Computed values

Crystal	System	Functional	Remark	Mean metal–ligand bond length of surface OH species attached to 4 metal centres [Å]	Average Bader charge on surface OH groups coordinated to 4 metal atoms [e]
unsupported (10-11)-oriented slab of 6 cation layers from the P-3m1 hexagonal polymorph of La2O3	orientation referred to a 3.9 Å × 3.9 Å × 6.1 Å cell, 2×1 periodic cell, after adsorption of 3 HF per 55 Å² on each face	r2SCAN+rVV10	not checked against measurements	2.65	-0.78